DFT results

Formula	Case	Functional	Remark	E<sub>TS</sub> − E<sub>IS</sub>, with the adsorbed reactant as initial state [eV]	E<sub>a</sub>,rev (from separately adsorbed products) [eV]	Change in transition-state energy from the clean surface, with both energies relative to the gas [eV]
the reaction CH2C(O)CHC(CH2)O* → CH2C(O)CHC(CH)O* + H* on Rh(111) precovered with 6.0 CO per nm²	1.01 nm² cell	r2SCAN+rVV10//rev-vdW-DF2	the same calculation in rev-vdW-DF2 missed its lab check on clean surfaces' barriers; the slab's lower magnetic state isn't used	1.19	0.47	0.22